Calculated properties

Within r2SCAN, rhombohedral Mg5Ag [R32] is found to have a volume of 20.7 A^3/atom.
Within r2SCAN, tetragonal LaMg2Ga2 [P4/mmm] is found to have a lanthanum electric field gradient (V_zz) of 6.55 ×10²¹ V/m², an EFG asymmetry parameter η at the La site of 0.00, a magnitude of C_Q(La) of 32.6 MHz, a highest NQR transition frequency for La of 6.99 MHz, a magnesium electric field gradient (V_zz) of 0.98 ×10²¹ V/m² and an EFG asymmetry parameter η at the Mg site of 0.19.
tetragonal Ca2MgAg2 [P4/mbm] was studied in r2SCAN, where its σ_abs/V for a small spherical nanoparticle in water at λ = 400–700 nm equals 39 μm²/μm³ and its σ_abs/V for a small spherical nanoparticle in water at λ = 700–1350 nm equals 3.1 μm²/μm³.
orthorhombic Rb2Th2S5 [Cmce] was studied in r2SCAN+rVV10, where its convex hull distance ΔE_hull equals 4 meV/atom, its cohesive energy per atom equals 5.38 eV/atom, its ρ_calc equals 5.36 g/cc and its SOC-corrected formation energy equals -2.073 eV/atom.
trigonal YAcWO6 [P312] was studied in r2SCAN, where its electron density-of-states effective mass equals 2.7 m0, its effective density of states at the conduction band edge at 300 K equals 1.1e+20 per cm³, its gap to the next-higher conduction band equals 0.25 eV, its hole effective mass m_p* equals 1.5 m0, its m_h* (DOS) equals 1.4 m0 and its valence band effective density of states N_v at 300 K equals 4.2e+19 per cm³.
Within r2SCAN, hexagonal Sm3CuSnS7 [P63] is found to have a Cu–S nearest-neighbor distance of 2.23 Å, a Sn–S nearest-neighbor distance of 2.38 Å and a Sm–S nearest-neighbor distance of 2.77 Å.
Within r2SCAN shifted to the HSE06 gap, tetragonal Mg3NpN4 [I4/mmm] is found to have a static refractive index n(0) of 2.60, a high-frequency dielectric constant ε_∞ of 6.75, a refractive index n (λ = 589 nm) of 2.77, a Δn(λ → ∞) of 0.057, a Δn(589 nm) of 0.007 and a direct-transition absorption onset at α = 1 × 10⁴ cm⁻¹ of 3.02 eV.
Na2Ni(SeO4)2·2H2O [P-1] was studied in r2SCAN+U, where its stiffness coefficient c24 equals 4.4 GPa, its stiffness coefficient c25 equals 1.5 GPa, its stiffness coefficient c26 equals 7.6 GPa, its stiffness coefficient c34 equals 10.1 GPa, its stiffness coefficient c35 equals -2.2 GPa and its stiffness coefficient c36 equals -1.9 GPa.
K2WCl2F4 [C2/m] was studied in r2SCAN+U, where its energy separation to the next valence band of the same spin equals 0.01 eV.
Within r2SCAN, tetragonal Sr2Au3Al4Sn [P-4m2] is found to have an interband ε_2 at 3 eV of 11 and an interband ε_2 at 5 eV of 4.7.
Within r2SCAN+rVV10, monoclinic NaTl2NpCl8 [P2/m] is found to have a modulus of the Np atomic spin moment with SO coupling of 2.65 Bohr magnetons and a total m_s (with SOC) of 1.88 μB per formula unit.
tetragonal Rb2K5O2I3 [I4/mmm] was studied in r2SCAN+rVV10, where its magnitude of C_Q(O) equals 0.140 MHz and its highest NQR transition frequency for O equals 0.042 MHz.
Within r2SCAN, tetragonal WRu2P [P4/mmm] is found to have an interband ε_2 at 3 eV of 23 and an interband ε_2 at 5 eV of 15.
Within r2SCAN, orthorhombic Sc6Pt5Ag [Immm] is found to have an interband ε_2 at 3 eV of 3.7 and an interband ε_2 at 5 eV of 17.
Within r2SCAN+rVV10, orthorhombic C22H14Br2N2 [Pnc2] is found to have a hole effective mass along a of 2.7 m0, a m*_h,b of 5.6 m0 and an effective hole mass along the crystallographic c axis of 8.4 m0.
rhombohedral SrAlF6 [R-3m] was studied in r2SCAN, where its interband ε_2 at 0.5 eV equals 8.4, its interband ε_2 at 0.75 eV equals 4.2, its interband ε_2 at 1 eV equals 2.1, its interband ε_2 at 1.25 eV equals 1.6, its interband ε_2 at 1.5 eV equals 0.80 and its interband ε_2 at 2 eV equals 0.49.